We ran HSE06 ΔSCF on r2SCAN+rVV10 geometries on a surface Zn atom (bonded to 3 O, and to O of the adsorbate; 1.5 Å below the adsorbate-free surface's top heavy atom) beside intact adsorbed AlMe2(OiPr) on clean amorphous InGaZnO4 surface (adsorbate coverage of 0.86 per nm²) (remark: its lab check passed, but had no case like this; one small patch, and a learned potential made the glass) and found that its core-level Zn 2p3/2 binding-energy shift (relative to the substrate's own line) is 0.08 eV.